First-principles data

Compound  Method  Elastic constant C44 [GPa]  Poisson's ratio (Hill average)  Longitudinal speed of sound in a polycrystal [km/s]  Transverse speed of sound in a polycrystal [km/s]  Elastic Debye temperature [K]
Heusler InCu$_2$Y  r2SCAN  47.08  0.307  4.421  2.333  296.7